Computed values

## Ba2CoO4 [Pnma]
r2SCAN+U results
highest mode slope: 7.7 cm-1/GPa
highest mode Gruneisen parameter: 0.69
least Gruneisen parameter of modes from 50 cm-1: -0.07
bulk modulus: 65 GPa